Calculations on the etch step (*O)2SiF2 + COF2(g) → (*O)SiF3 + *OCOF (COF2 breaking the Si-O back bond) on F/SiO2(0001) (α-quartz, F coverage 9.7 nm⁻²) (1.44 nm² slab model) with r²SCAN+rVV10 yield a zero-point correction to the activation barrier (from the adsorbed state) of 0.01 eV, a zero-point correction to the transition-state energy (relative to the separated reactants) of 0.03 eV, a zero-point correction to the adsorption energy before reaction of 0.02 eV and a zero-point correction to the reaction energy (from the separated reactants to the product) of 0.05 eV. Calculations on the reaction GeH2* → GeH* + H* (decomposition of an adsorbed fragment; the group's H moves to a surface Si atom that is two bonds from its site) bridging the two atoms of one dimer (Si and Si) on clean Si(001)-(2×1) apart from the reaction site (lateral cell area of 2.36 nm²) with r²SCAN+rVV10 yield a zero-point correction to the activation barrier of -0.10 eV. Calculations on the reaction H2(g) + Cl* → H* + HCl(g) (exchange with a surface group; the molecule's H atom bonds to the surface group's Cl atom, and the rest of the molecule stays on the surface) at a surface Ga atom at the trench's edge on otherwise clean (001) surface of GaAs in the β2(2×4) structure (neighbouring As site occupied by H, cell area 2.55 nm²) with r²SCAN+rVV10 yield a zero-point correction to the activation barrier (from the adsorbed state) of 0.02 eV, a zero-point correction to the transition-state energy (relative to the separated reactants) of 0.09 eV, a zero-point correction to the adsorption energy before reaction of 0.07 eV and a zero-point correction to the reaction energy (from the separated reactants to the separated products) of 0.06 eV. Calculations on the reaction SiH3CH3(g) → SiH2CH3* + H* (dissociative adsorption; SiH2CH3 goes to the Ge atom and H to the Si atom) at neighbouring atoms of two dimers in one row (bare Si and bare Ge) on clean Si(001) 2×1 (lateral cell area of 2.36 nm²) with r²SCAN+rVV10 yield a zero-point correction to the activation barrier (from the adsorbed state) of -0.06 eV, a zero-point correction to the transition-state energy (relative to the separated reactants) of -0.03 eV and a zero-point correction to the adsorption energy before reaction of 0.02 eV. Calculations on the reaction C (second layer) + Si (top layer) → C (top layer) + Si (second layer) (direct exchange between the top two layers; the two bonded atoms swap places directly, with no adatom or vacancy to help) on clean Si(001)-(2×1) surface, εxx = εyy = −1.5% (lateral cell area of 2.29 nm²) with r²SCAN+rVV10 (remark: a bare dimer is flat rather than buckled in some state) yield a zero-point correction to the activation barrier of -0.02 eV and a zero-point correction to the reaction energy of 0.04 eV. Calculations on the reaction Ge2H6(g) → GeH3* + GeH3* (dissociative adsorption; GeH3 goes to the Ga atom and GeH3 to the Si atom) at the two atoms of one dimer (bare Si and bare Ga) on H-terminated Si(001)-(2×1) except at the reaction site (lateral cell area of 2.36 nm²) with r²SCAN+rVV10 yield a zero-point correction to the activation barrier (from the adsorbed state) of -0.08 eV, a zero-point correction to the transition-state energy (relative to the separated reactants) of -0.06 eV, a zero-point correction to the adsorption energy before reaction of 0.02 eV and a zero-point correction to the reaction energy (from the separated reactants to the product) of -0.02 eV. With r²SCAN+rVV10, we obtain for the etch step *AuF + *F → AuF2(g) (the Au is an adatom, and takes F from the terrace) on Au(111) + 7.7 F nm⁻² (terrace) (A = 1.16 nm² per surface cell) (remark: the initial surface has a lower form) a zero-point correction to the activation barrier of -0.01 eV. With r²SCAN+rVV10, we obtain for the reaction O-H* + O-HfCl3* → (O)2HfCl2* + HCl (later ligand exchange; following O-H* + HfCl4 → O-HfCl3* + HCl; the grafted Hf is bonded to two O and one OH of the surface) on hydroxylated m-HfO2(-111), OH_t = 2.3 nm⁻² and OH_br = 2.3 nm⁻² (t = terminal, br = bridging) (lateral cell area of 1.31 nm²) a zero-point correction to the activation barrier of -0.12 eV and a zero-point correction to the reaction energy (to the separated products) of -0.15 eV. Calculations on the reaction Te (adatom) + Si (top layer) → Te (top layer) + Si (adatom) (an adatom's exchange into the top layer) on clean Si(001) 2×1 (lateral cell area of 2.36 nm²) with r²SCAN+rVV10 (remark: a structure isn't fully relaxed) yield a zero-point correction to the activation barrier of -0.02 eV. Calculations on the reaction SiH3Cl(g) → SiH2Cl* + H* (dissociative adsorption) at neighbouring atoms of two dimers in one row (bare Ge and bare Ge) on clean Ge(001) 2×1 (lateral cell area of 2.56 nm²) with r²SCAN+rVV10 yield a zero-point correction to the activation barrier (from the adsorbed state) of -0.05 eV, a zero-point correction to the transition-state energy (relative to the separated reactants) of -0.04 eV, a zero-point correction to the adsorption energy before reaction of 0.01 eV and a zero-point correction to the reaction energy (from the separated reactants to the product) of 0.02 eV. With r²SCAN+rVV10, we obtain for the ligand transfer F* + HCl → Cl* + HF, which hands Cl to a top Si atom (originally bonded to 3 N and 1 F) on (0001) surface of β-Si3N4 covered with 6.0 F/nm² and 6.0 NH/nm² (A = 1.50 nm² per surface cell) a zero-point correction to the activation barrier (from the adsorbed state) of 0.00 eV, a zero-point correction to the transition-state energy (relative to the separated reactants) of 0.05 eV, a zero-point correction to the adsorption energy before reaction of 0.04 eV and a zero-point correction to the reaction energy (from the separated reactants to the separated products) of 0.03 eV. Calculations on the reaction O-H* + HfCp(NMe2)3 → O-Hf(C5H5)(NMe2)2* + HNMe2 (first ligand exchange) on hydroxylated monoclinic ZrO2(001), with 7.5 bridging OH per nm² (lateral cell size 1.07 nm²) with r²SCAN+rVV10 (remark: crowded by its periodic images) yield a zero-point correction to the activation barrier (from the adsorbed state) of -0.04 eV and a zero-point correction to the transition-state energy (relative to the separated reactants) of -0.03 eV. With r²SCAN+rVV10, we obtain for the reaction BH3(g) → BH2* + H* (dissociative adsorption; BH2 goes to the B atom and H to the Ge atom) at the two atoms of one dimer (bare Ge and bare B) on clean Ge(001) 2×1 (lateral cell area of 2.56 nm²) (remark: the saddle covers only a later part of the step) a zero-point correction to the activation barrier (from the adsorbed state) of -0.08 eV and a zero-point correction to the transition-state energy (relative to the separated reactants) of 0.05 eV. Calculations on the reaction Ru(dmbd)(CO)3 → Ru(dmbd)(CO)2* + CO* (dissociative adsorption; dmbd = 2,3-dimethylbutadiene) on clean W(110) (lateral cell area of 1.13 nm²) with r²SCAN+rVV10 yield a zero-point correction to the activation barrier (from the adsorbed state) of 0.00 eV, a zero-point correction to the transition-state energy (relative to the separated reactants) of -0.04 eV, a zero-point correction to the adsorption energy before reaction of -0.04 eV and a zero-point correction to the reaction energy (from the separated reactants to the product) of -0.04 eV. Calculations on the ligand transfer F* + SiCl2(CH3)2 → Cl* + SiFCl(CH3)2, which hands Cl to a top Al atom (originally bonded to 5 F) on α-AlF3(01-12) at its fivefold site (1.92 nm² cell) with r²SCAN+rVV10 yield a zero-point correction to the activation barrier (from the adsorbed state) of 0.01 eV, a zero-point correction to the transition-state energy (relative to the separated reactants) of 0.03 eV and a zero-point correction to the adsorption energy before reaction of 0.02 eV. Calculations on the etch step *TaCl3 + *Cl → TaCl4(g) (the Ta is an adatom, and takes Cl from the terrace) on Ta(110) + 4.9 Cl nm⁻² (terrace) (A = 1.23 nm² per surface cell) with r²SCAN+rVV10 yield a zero-point correction to the activation barrier of -0.01 eV. With r²SCAN+rVV10, we obtain for the reaction H* + H* → H2(g) (recombinative desorption) at two neighbouring top atoms (In-H and Ga-H) on H-covered GaN(0001) (H on three top atoms in four, 1.05 nm² cell) a zero-point correction to the activation barrier of -0.02 eV and a zero-point correction to the reaction energy (to the separated products) of -0.11 eV. With r²SCAN+rVV10, we obtain for the reaction C5H5* + H* → CpH (ligand's removal by adsorbed hydrogen; following CpH → C5H5* + H*) on clean Rh(111) (lateral cell area of 0.99 nm²) (remark: r2SCAN+rVV10's magnetism here may be an artefact) a zero-point correction to the activation barrier of 0.00 eV and a zero-point correction to the reaction energy (to the separated products) of 0.11 eV. With r²SCAN+rVV10, we obtain for the reaction PH3(g) → PH2* + H* (dissociative adsorption) at the two atoms of one dimer (bare Si and bare Si) on clean Si(001)-2×1 having a lone antimony atom in the subsurface position just under the site (lateral cell area of 2.36 nm²) a zero-point correction to the activation barrier (from the adsorbed state) of -0.10 eV, a zero-point correction to the transition-state energy (relative to the separated reactants) of 0.00 eV, a zero-point correction to the adsorption energy before reaction of 0.10 eV and a zero-point correction to the reaction energy (from the separated reactants to the product) of 0.06 eV. With r²SCAN+rVV10, we obtain for the reaction H2 → H* + H* (dissociative adsorption) on bare Ru(0001) (1.01 nm² cell) a zero-point correction to the activation barrier (from the adsorbed state) of -0.07 eV, a zero-point correction to the transition-state energy (relative to the separated reactants) of 0.01 eV, a zero-point correction to the adsorption energy before reaction of 0.08 eV and a zero-point correction to the reaction energy (from the separated reactants to the product) of 0.05 eV. With r²SCAN+rVV10, we obtain for the ligand transfer F* + AlH(CH3)2 → H* + AlF(CH3)2, which hands H to a top Ga atom (originally bonded to 3 F and 2 O) on fluorinated β-Ga2O3(010) with 11.6 F/nm² (A = 1.37 nm² per surface cell) (remark: the surface is metastable, as it has a lower form) a zero-point correction to the activation barrier (from the adsorbed state) of -0.02 eV, a zero-point correction to the transition-state energy (relative to the separated reactants) of 0.10 eV, a zero-point correction to the adsorption energy before reaction of 0.12 eV and a zero-point correction to the reaction energy (from the separated reactants to the separated products) of 0.04 eV. With r²SCAN+rVV10, we obtain for the etch step *NiCl + *Cl → NiCl2(g) (the Ni is an adatom, and takes Cl from the terrace) on NiAl(110) with 6.5 Cl per nm² on its terrace (0.92 nm² cell) a zero-point correction to the activation barrier of -0.01 eV. Calculations on the reaction O-H* + SiMe3(NHSiMe3) → O-SiMe3* + SiMe3(NH2) (first ligand exchange) on hydroxyl-terminated α-Al2O3(0001), 15.3 bridging OH per nm² (lateral cell area of 1.37 nm²) with r²SCAN+rVV10 yield a zero-point correction to the activation barrier (from the adsorbed state) of -0.01 eV, a zero-point correction to the transition-state energy (relative to the separated reactants) of 0.01 eV, a zero-point correction to the adsorption energy before reaction of 0.01 eV and a zero-point correction to the reaction energy (from the separated reactants to the separated products) of -0.02 eV. With r²SCAN+rVV10, we obtain for the reaction RuCp2 → Ru(C5H5)* + C5H5* (dissociative adsorption) on clean Al(111) (lateral cell area of 1.10 nm²) a zero-point correction to the activation barrier (from the adsorbed state) of -0.07 eV, a zero-point correction to the transition-state energy (relative to the separated reactants) of -0.07 eV, a zero-point correction to the adsorption energy before reaction of 0.00 eV and a zero-point correction to the reaction energy (from the separated reactants to the product) of -0.04 eV.